First-principles data

| compound | symmetry | theory | energy of formation [eV/atom] | measured |
|---|---|---|---|---|
| Ni2Al3 | P-3m1 | PBEsol on r2SCAN geometries | -0.6 | formation enthalpy -283 kJ/mol (δ, 298 K) |